Calculated properties

Within r2SCAN + spin-orbit coupling, holes in CsCu$_2$ICl$_2$ (P2$_1$/m, No. 11) is found to have a S at carrier concentration 1e+18 cm⁻³ and T = 300 K of 652 μV/K, a S at carrier concentration 1e+19 cm⁻³ and T = 300 K of 454 μV/K, a S at carrier concentration 1e+20 cm⁻³ and T = 300 K of 259 μV/K and a S at carrier concentration 1e+21 cm⁻³ and T = 300 K of 77 μV/K.
Ti$_7$TaN$_8$ (Fm-3m, No. 225) was studied in DFT-r2SCAN, where its zero-point volume expansion equals 0.73 % of volume, its equilibrium volume at 300 K equals 9.75 A^3/atom, its theoretical density at a temperature of 300 K equals 6.69 g/cm3, its static bulk modulus equals 300 GPa, its bulk modulus at 0 K equals 292 GPa and its bulk modulus at 300 K equals 288 GPa.
Within DFT-r2SCAN, SnRuSbO6 (P42nm) is found to have a mean phonon frequency ⟨ω⟩ for Sn atoms of 211 1/cm, a mean phonon frequency ⟨ω⟩ for Ru atoms of 258 1/cm, a mean phonon frequency ⟨ω⟩ for Sb atoms of 233 1/cm and a mean phonon frequency ⟨ω⟩ for O atoms of 471 1/cm.
Within DFT-r2SCAN, LaCrOS$_2$ (Pnma, No. 62) is found to have a √⟨u_a²⟩ of O at 298 K of 0.073 Å, a root-mean-square displacement of oxygen atoms along b at 298 K of 0.079 Å, an O c-axis RMS displacement at 298 K of 0.085 Å, a √⟨u_a²⟩ of S at 298 K of 0.079 Å, a root-mean-square displacement of sulfur atoms along b at 298 K of 0.080 Å and a S c-axis RMS displacement at 298 K of 0.078 Å.
Electrons in Ca3Al3SbSi2O14 (P321) was studied in r2SCAN + spin-orbit coupling, where its S at carrier concentration 1e+18 cm⁻³ and T = 600 K equals -500 μV/K, its S at carrier concentration 1e+19 cm⁻³ and T = 600 K equals -304 μV/K and its S at carrier concentration 1e+20 cm⁻³ and T = 600 K equals -130 μV/K.
PdSiS3 (C2/m) was studied in r2SCAN+rVV10, where its ω$_{max}$ equals 584 1/cm, its highest Γ-point LO phonon wavenumber equals 582 1/cm, its average phonon frequency equals 276 1/cm, its θ$_D$ (from mean phonon frequency) equals 529 K, its max. phononic bandgap width equals 48 1/cm and its ZPVE equals 51.3 meV atom⁻¹.
indium monosulfide (P6$_3$/mmc, No. 194) (at T = 600 K) was studied in r2SCAN+rVV10, where its κ$_L$ equals 4.3 W/(m K), its k$_L$ (no isotope scattering) equals 4.3 W/(m K), its polycrystalline lattice thermal conductivity (100 nm grain size) equals 2.9 W/(m K), its thermal diffusivity α (lattice only) equals 2.8 mm²/s, its C$_V$ equals 1.54 MJ/(m³ K) and its heat-capacity-weighted anharmonic linewidth (% of frequency) equals 1.9.
Within r2SCAN+rVV10, Ba5Bi3 (P63/mcm) is found to have an α$_V$/3 at 100 K of 17.6 ×10⁻⁶ K⁻¹, an α$_V$/3 at 200 K of 18.5 ×10⁻⁶ K⁻¹, an α$_V$/3 at 300 K of 18.7 ×10⁻⁶ K⁻¹ and an α$_V$/3 at 400 K of 18.8 ×10⁻⁶ K⁻¹.
Within HSE06 + spin-orbit coupling, copper tungsten selenide (P-42m, No. 111) is found to have a 900 K thermoelectric power (TEP) without doping of 66 μV/K.
Within r2SCAN + spin-orbit coupling, holes in SnSiP3 (Pnma) (remark: The undoped crystal's own electrons and holes change the coefficient by 10 μV/K or more up to 10²¹ per cm³ at 300 K, up to 10²¹ at 600 K and up to 10²¹ at 900 K, and the second set's often at heavier doping and lower temperature too. Those values, of which some even have their sign reversed, hang on the overlap, and on giving electrons and holes the same relaxation time. r2SCAN can close a real gap. HSE06 gives these bands no gap) is found to have a S at carrier concentration 1e+18 cm⁻³ and T = 300 K of -1 μV/K, a S at carrier concentration 1e+19 cm⁻³ and T = 300 K of -1 μV/K, a S at carrier concentration 1e+20 cm⁻³ and T = 300 K of -1 μV/K and a S at carrier concentration 1e+21 cm⁻³ and T = 300 K of -2 μV/K.
Within HSE06 + spin-orbit coupling, electrons in Cu2HgSnS4 (Pmn21) is found to have a maximum PF/τ at 300 K of 1.3 ×10¹⁰ W/(m K² s), a maximum PF/τ at 600 K of 3.6 ×10¹⁰ W/(m K² s) and a maximum PF/τ at 900 K of 6.5 ×10¹⁰ W/(m K² s).
Holes in Na$_2$MgAlF$_7$ weberite was studied in HSE06 + spin-orbit coupling (remark: The holes are so heavy that they may hop rather than move in bands, which the calculation assumes), where its S at carrier concentration 1e+18 cm⁻³ and T = 300 K equals 778 μV/K, its S at carrier concentration 1e+19 cm⁻³ and T = 300 K equals 580 μV/K, its S at carrier concentration 1e+20 cm⁻³ and T = 300 K equals 382 μV/K and its S at carrier concentration 1e+21 cm⁻³ and T = 300 K equals 188 μV/K.